DFT results

Q: What does r2SCAN + T-matrix and Boltzmann transport give for Se replacing N (SeN) in β-Si3N4 (+1 charged defects on the threefold-axis N site (2c), 1×10^20 per cm³, phonon scattering by free carriers not included, mean over crystal directions) (remark: this method missed its lab check on dopants that give free carriers; the defect's scattering is probably a little low; this method makes the pure crystal's conductivity far too high)?
A: The excess thermal resistivity at 300 K is 6.7 m K/kW.